First-principles data

| Crystal | System | Functional | Remark | Piezoelectric coefficient e<sub>33</sub> [C m⁻²] | Piezoelectric coefficient e<sub>31</sub> [C m⁻²] | Piezoelectric coefficient e<sub>32</sub> [C m⁻²] | Piezoelectric coefficient e<sub>15</sub> [C m⁻²] | Piezoelectric coefficient e<sub>24</sub> [C m⁻²] |
|---|---|---|---|---|---|---|---|---|
| vacancy-compensated Er-doped Pca2₁ Hf<sub>0.5</sub>Zr<sub>0.5</sub>O<sub>2</sub>, Er on 6.25% of cation sites and vacancies on 1.56% of O sites | 0 GPa, Hf<sub>15</sub>Zr<sub>15</sub>Er<sub>2</sub>O<sub>63</sub> quasirandom supercell, single configuration, single domain, 1-axis on the long axis, 3-axis on the polarization vector as defined from cubic fluorite | HSE06 | not checked against measurements | -1.19 | -1.58 | -1.47 | -0.25 | 0.57 |